First-principles data

DFT-HSE06 gives an Os_Si center in 4H-silicon carbide (4H polytype, charge +2, spin 1, on the quasi-cubic site of Si, about C3v symmetry, nucleus: Si with 4 C at 1.86 to 1.94 Å, 3.11 Å from the atom with the most spin, mean of 3 alike) (remark: the isotropic part lacks core polarization) a principal ²⁹Si hyperfine value (smallest in size) of -16.6 MHz, a principal ²⁹Si hyperfine value (middle in size) of -17.0 MHz and a principal ²⁹Si hyperfine value (largest in size) of -25.7 MHz.